Simulation summary

r2SCAN molecular dynamics gives the recoil ejection of Cl from the surface of hydroxylated monoclinic HfO2(001), with 7.6 bridging OH per nm², then modified (added HCl: 0.9 per nm²) (outermost Cl coordinated to 1 Hf of the surface, one run after a 6.365 eV kick straight out along the normal, lateral cell area 1.06 nm², 0 K) a magnetic moment from the spin density inside the Cl's atomic spheres at a simulation time of 8.8 fs of 0.00 Bohr magnetons, a magnetic moment from the spin density inside the Cl's atomic spheres at a simulation time of 17.8 fs of 0.00 Bohr magnetons, a magnetic moment from the spin density inside the Cl's atomic spheres at a simulation time of 28.3 fs of 0.00 Bohr magnetons, a magnetic moment from the spin density inside the Cl's atomic spheres at a simulation time of 38.8 fs of 0.00 Bohr magnetons and a magnetic moment from the spin density inside the Cl's atomic spheres at a simulation time of 50.8 fs of 0.00 Bohr magnetons.